Simulation summary

Formula & Functional & Remark & Allen-Feldman thermal conductivity at 300 K [W/(m K)] & Thermal diffusivity at 300 K [mm²/s] \\
\hline
amorphous Ge37Sb19Se44 & r2SCAN+rVV10 & a learned potential made the glass; this method failed its lab check; its conductivities tend to be low & 0.175 & 0.124 \\
non-crystalline Si70H30 (at.%, 1.919 g/cm3) & r2SCAN+rVV10 & a learned potential made the glass; this method failed its lab check; its conductivities tend to be low & 0.482 & 0.298 \\
amorphous In64Ge30Sn6 oxide & r2SCAN+rVV10 & a learned potential made the glass; this method failed its lab check; its conductivities tend to be low & 0.711 & 0.294 \\
non-crystalline Ge31Sb14Se55 & r2SCAN+rVV10 & a learned potential made the glass; this method failed its lab check; its conductivities tend to be low & 0.180 & 0.129 \\
non-crystalline 71.7SiO2·21.4TiO2·7Li2O & r2SCAN+rVV10 & a learned potential made the glass; this method failed its lab check; its conductivities tend to be low & 0.898 & 0.477 \\
non-crystalline Sn14As5Te9Se72 & r2SCAN+rVV10 & a learned potential made the glass; this method failed its lab check; its conductivities tend to be low & 0.134 & 0.107 \\
non-crystalline 67.5HfO2·18.3Al2O3·7.1TiO2·7.1ZrO2 & r2SCAN+rVV10 & a learned potential made the glass; this method failed its lab check; its conductivities tend to be low & 0.862 & 0.341 \\
non-crystalline C85H15 (at.%, 2.180 g/cm3) & r2SCAN+rVV10 & a learned potential made the glass; this method failed its lab check; its conductivities tend to be low & 1.56 & 0.892 \\
non-crystalline Sn8Ge39Te53 & r2SCAN+rVV10 & a learned potential made the glass; this method failed its lab check; its conductivities tend to be low & 0.163 & 0.126 \\
amorphous In75Hf25 oxide & r2SCAN+rVV10 & a learned potential made the glass; this method failed its lab check; its conductivities tend to be low & 0.793 & 0.318 \\
non-crystalline Hf0.85Al0.15O1.573N0.235 & r2SCAN+rVV10 & a learned potential made the glass; this method failed its lab check; its conductivities tend to be low & 0.803 & 0.323 \\
non-crystalline Ge26Te22Se52 & r2SCAN+rVV10 & a learned potential made the glass; this method failed its lab check; its conductivities tend to be low & 0.126 & 0.104 \\